DFT results

- RhSi (space group No. 62), N in an interstitial position (N_i), most favorable position, N surrounded by 3 Si and 1 Rh atoms, with respect to N in gaseous N2: r2SCAN meta-GGA (remark: not checked against measurements) solution energy E_sol excluding zero-point energy 2.06 eV, ZPE-corrected solution energy 2.10 eV
- F_O defect in a-In-Ga-Zn-O with a cation ratio of In:Ga:Zn = 2:1:2, EF at the CBM, chemical potentials referenced to ½F2 and ½O2: HISS (remark: a learned potential made the glass; not checked against measurements; some sites trap no further electrons; some of its traps are shallow in r2SCAN, and may ionise in a larger cell) site-to-site standard deviation of the formation energy in charge state -1 0.66 eV
- amorphous oxide of In and Ga in the atomic ratio 2:1, In atom (neighbours O at 2.07, 2.10, 2.18, 2.24 and 2.26 Å; nearest metal Ga at 3.08 Å; 3.68 Å from the defect) at interstitial H (charge +1; as a hydroxyl; nearest metals Ga at 2.3 Å, Ga at 2.5 Å, In at 2.7 Å, In at 3.1 Å and In at 3.3 Å): r2SCAN meta-GGA (remark: not checked against measurements; a learned potential made the glass; includes a lasting rearrangement of the glass; without the cell's charged background, about 0.2 eV higher per unit of positive charge; with the core hole its sign may differ) initial-state contribution to the In 1s binding energy shift from the average over In atoms in the defect-free film 0.44 eV, initial-state In 1s core-level shift (CLS) from the same atom's binding energy in the pristine structure 0.30 eV
- N2 on the Si-terminated (111) surface of NiSi2: detailed balance with unit sticking on r2SCAN+rVV10//rev-vdW-DF2 (remark: the same calculation in rev-vdW-DF2 missed its lab check on binding energies) log10 k_des (s⁻¹) at 200 °C 12.4, log10 k_des (s⁻¹) at 300 °C 12.4, log10 k_des (s⁻¹) at 400 °C 12.4
- AlN(0001) with θ(NH2) = 0.75 and θ(NH3) = 0.25 per top-layer Al atom, reaction N-H* + HfCp(NMe2)3 → N-Hf(NMe2)3* + CpH (HfCp(NMe2)3 = (cyclopentadienyl)tris(dimethylamido)hafnium), supercell area of 1.00 nm²: HSE06-D3(BJ)//r2SCAN+rVV10 (remark: r2SCAN+rVV10 missed its lab check on barriers; a lower path may exist; the polar slab has an unscreened field) barrier height measured from the adsorbed state 3.40 eV, TS energy relative to separated reactants 2.57 eV
- surface reaction CH3C(O)CC(CH2)O_ads → CH3C(O)CC(CH)O_ads + H_ads on single-crystal Mo(110): harmonic transition-state theory on RPBE//rev-vdW-DF2 log10 k_fwd (s⁻¹) at 200 °C 3.6, log10 k_fwd (s⁻¹) at 300 °C 5.2, log10 k_fwd (s⁻¹) at 400 °C 6.3, log10(k_rev/s⁻¹) at 300 °C, per site at unit coverages 4.2
- the gas-phase protolysis NbBr5 + HCl → NbBr4Cl + HBr: transition-state theory with Eckart tunneling on CCSD(T)//ωB97X-D3(BJ) (remark: the same calculation in ωB97M-V missed its lab check on rates; its basis overbinds saddles with such heavy atoms, so the barrier is probably too low) log₁₀ of the rate coefficient in cm³ molecule⁻¹ s⁻¹ at 100 °C in the high-pressure limit -16.6, log₁₀ of the rate coefficient in cm³ molecule⁻¹ s⁻¹ at 200 °C in the high-pressure limit -15.9, log₁₀ of the rate coefficient in cm³ molecule⁻¹ s⁻¹ at 300 °C in the high-pressure limit -15.4, log₁₀ of the rate coefficient in cm³ molecule⁻¹ s⁻¹ at 400 °C in the high-pressure limit -15.0
- gas-phase dissociative electron attachment e⁻ + TeMeBr → TeMe⁻ + Br: r2SCAN-D4//ωB97X-D3(BJ) (remark: not checked against measurements) Eth (thermochemical, 0 K) 0.59 eV
- gaseous MoCpH2, name: (cyclopentadienyl)dihydridomolybdenum: binary-encounter-Bethe (BEB) theory on Hartree-Fock orbitals with an ωB97M-V threshold (remark: not checked against measurements; Hartree-Fock's electronic state may differ from DFT's) total ionisation cross section σ_ion for 8 eV electrons 0.0245 Å², total ionisation cross section σ_ion for 10 eV electrons 0.391 Å², total ionisation cross section σ_ion for 12 eV electrons 1.41 Å², total ionisation cross section σ_ion for 15 eV electrons 3.38 Å², total ionisation cross section σ_ion for 20 eV electrons 6.82 Å², total ionisation cross section σ_ion for 30 eV electrons 11.7 Å²
- H_O in an amorphous-Al2O3 stack between W(110) electrodes carrying 6.2×10¹⁴ additional O per cm², distance to the outermost electrode plane 1.5 Å, interface 1, neighbours: 1 Al, 3 W, sheet density 8.8×10¹³ cm⁻²: HSE06 hybrid DFT (remark: one site in one model; the defect moves or rebonds away from this site; not checked against measurements) defect formation energy for electrons exchanged with the electrode Fermi level, with respect to H2 and O2 molecules 3.72 eV
- alpha-Al2O3 (space group No. 167), pair made of Y substituting for Al and H in an interstitial position (Y_Al–H_i), C1-symmetric defect with net charge +1: PBEsol at r2SCAN's lattice H–O bond length at the defect 1.016 angstrom, H...O separation between the hydrogen of the defect and the closest acceptor it points towards 1.662 angstrom
- Co substituting for Si at the coincidence interface of B20 CoSi(001) with Ru(0001), substituting on the most compressed Si site, one antisite atom per 0.96 nm², matched at 5:15 surface cells, rotated by 11.6°, Ru strained by 2.5% and -1.4%: r2SCAN meta-GGA (remark: not checked against measurements; an idealized interface, with no sites tried inside the Ru; the host has moments that may be an artifact; the interface was relaxed in a higher electronic state) solute binding energy relative to a substitutional site in bulk CoSi, negative if bound -0.27 eV
- CH3C(O)CHCO adsorbed on the Cu(111) surface: rev-vdW-DF2 change in zero-point vibrational energy (ZPVE) upon adsorption 0.02 eV, Bader net charge Q_ads -0.89 e, Δφ on adsorption at 0.9 nm² per adsorbate -0.46 eV, highest harmonic vibrational frequency of the adsorbate 3053 cm⁻¹
- polar orthorhombic (Pca21) HfO2, clamped to the polar phase's (101) plane at +1% biaxial strain, in its own lowest orientation: DFT-LDA (remark: not checked against measurements) shortest pseudocubic lattice parameter 4.990 angstrom, intermediate pseudocubic lattice constant 5.027 angstrom, longest cell edge in the pseudocubic setting 5.201 angstrom
- pseudomorphic Ir on Au(110), 1 monolayer: r2SCAN+rVV10 (remark: includes a change of the substrate itself; a form with a torn or sheared substrate is lower) workfunction 5.15 eV, min. distance, first deposited layer to substrate gold atoms 2.60 angstrom, mean Bader charge per first-layer atom 0.02 e, layer-resolved Hirshfeld spin moment per atom of the top layer, absolute value 0.00 Bohr magnetons, surface-layer d-band centre with respect to the Fermi level -1.61 eV
- interstitial C at the Σ11 (113)[1-10] symmetric tilt grain boundary in fluorite CoSi2, 1.07 solute atoms/nm²: DFT (PBEsol) (remark: not checked against measurements) segregation energy from the same sort of site in bulk CoSi2 (negative if bound) at the most stable site -1.17 eV
- Si0.5Ge0.5(100)-(2×1), with one Cl on each dimer atom, after adsorbing 13.1 O per nm², removal of one surface atom as SiCl2(g), 1.23 nm² cell: r2SCAN+rVV10 (remark: not checked against measurements; a rebuilt layer, which a real surface needn't reach; an upper bound; one random arrangement of the alloy) energy cost of removal at the easiest site found, with any ligands abstracted from the surface 4.47 eV
- Mn_W defect in a free-standing 2H-WS2 monolayer: dielectric-dependent range-separated hybrid r2SCAN (remark: such values missed their lab check) (1-/2-) thermodynamic transition level above the valence band edge 2.94 eV, (1-/2-) thermodynamic transition level below the conduction band edge -0.01 eV, ε(-1/-2) vs. vacuum -3.49 eV
- gaseous TaS, name: tantalum monosulfide: ωB97M-V without VV10//ωB97X-D3(BJ) (remark: a ground state's spin is unsure) molecular dipole moment 3.30 D
- Pca2₁ ZrO2 with 3.12% Si on the cation sites, cell relaxed to zero stress, single Zr31SiO64 SQS, all units switched together through Pbcm, oxygen penetrating the cation planes: r2SCAN+rVV10 average anion displacement relative to the cations 0.755 angstrom, effective charge of an anion over its travel -2.03 e
- the reaction TiF4* + AlCl2* → AlCl2F* + TiF3* on Al-terminated γ-TiAl(110): harmonic transition-state theory on optB88-vdW//rev-vdW-DF2 (remark: the same calculation in rev-vdW-DF2 missed its lab check on barriers) log10 of the forward rate constant in s⁻¹ at 200 °C, per site at unit coverages 7.1, log10 of the forward rate constant in s⁻¹ at 300 °C, per site at unit coverages 8.1, log10 of the forward rate constant in s⁻¹ at 400 °C, per site at unit coverages 8.8, log10(k_rev/s⁻¹) at 300 °C, per site at unit coverages 12.1
- CCH2CH2CCCH2CHC* → CCH2CH2C* + CCH2CHC* on Ir(211): harmonic transition-state theory on rev-vdW-DF2 (remark: this method missed its lab check on barriers) log10 k_fwd (s⁻¹) at 200 °C -1.0, log10 k_fwd (s⁻¹) at 300 °C 1.4, log10 k_fwd (s⁻¹) at 400 °C 3.2, log10(k_rev/s⁻¹) at 300 °C, per site at unit coverages -1.7
- aqueous species FeF2(H2O)4⁺, octahedrally coordinated, sextet spin state: ωB97M-V/SMD//B3LYP-D4 with 12 explicit outer waters net intrinsic atomic orbital charge of the outer-sphere water molecules 0.53 e
- elementary step CHCHC(O)CHCCHC* + O* → CCHC(O)CHCCHC* + OH* on Ru(0001): optB88-vdW//rev-vdW-DF2 (remark: not checked against measurements) reaction energy relative to isolated adsorbed species, without coadsorbate interactions 0.38 eV
- Mo3Al (space group No. 223): RPBE + defect scattering theory (remark: not checked against measurements) ρ0 per at.% excess Mo (dilute limit, Mo_Al antisites) 41.2 μΩ·cm, ρ0 per at.% excess Al (dilute limit, Al_Mo antisites) 34.0 μΩ·cm
- Al(CH3CH(CH2)CH3)2(Me-amd) adsorbed on Al-terminated θ-CuAl2(001), Me-amd: N,N'-dimethylacetamidinate: optB88-vdW//rev-vdW-DF2 (remark: the same calculation in rev-vdW-DF2 missed its lab check) binding energy to the surface (negative if bound) -2.11 eV, E_form using solid Al and CH4, NH3 and H2 gases as references 5.98 eV
- nickel-doped tetragonal HfO2 (space group P42/nmc) with Ni on 3.12% of its cation sites and compensating vacancies on 1.56% of its O sites, zero stress, one Hf31NiO63 special quasirandom structure (SQS): DFT-LDA (remark: the same calculation in r2SCAN+rVV10 missed its lab check; the tetragonal cell is distorted, and is tetragonal only on average; the cell is held, and may deform if free; functionals disagree widely) εr^S (static, mean) 41.3, smallest principal component of the clamped static dielectric tensor 19.7, median principal value of the static relative permittivity tensor, constant strain 45.6, largest principal static relative permittivity ε^S 58.7
- the reaction MoF6(g) + 7 SiH3Cl(g) → MoSi2(s) + 3/2 SiF4(g) + 7/2 SiCl2(g) + 21/2 H2(g): optB88-vdW//rev-vdW-DF2 (remark: this method missed its lab check, putting depositions too far uphill) ΔE_elec of reaction -2.91 eV, reaction free energy at 200 °C with each gas at 1 bar -7.43 eV, reaction free energy at 300 °C with each gas at 1 bar -8.26 eV, reaction free energy at 400 °C with each gas at 1 bar -9.11 eV
- CH3CO* → CH3* + CO* reaction on nickel-terminated δ-Ni2Si(100) (axes b < a < c): rev-vdW-DF2 (remark: this method missed its lab check) activation barrier relative to the adsorbed reactant 0.91 eV
- gas-phase dissociative electron attachment e⁻ + Mg(tBu)Cl → Mg(tBu) + Cl⁻: B2GP-PLYP-D3(BJ)//ωB97X-D3(BJ) (remark: not checked against measurements) Eth (thermochemical, 0 K) 1.23 eV
- CCC* → C2* + C* on Al-terminated Al3Ti(110): harmonic transition-state theory on rev-vdW-DF2 (remark: this method missed its lab check on barriers; the surface itself rearranges; the barrier may be too low, as DFT didn't follow the whole path) log10 k_fwd (s⁻¹) at 200 °C -11.4, log10 k_fwd (s⁻¹) at 300 °C -7.0, log10 k_fwd (s⁻¹) at 400 °C -4.0, log10(k_rev/s⁻¹) at 300 °C, per site at unit coverages 5.9
- the reaction TaF5* → TaF4* + F* on Al-terminated Al3Ta(110): r2SCAN+rVV10//rev-vdW-DF2 (remark: this method puts whole depositions too far uphill) reaction energy relative to isolated adsorbed species, without coadsorbate interactions -0.01 eV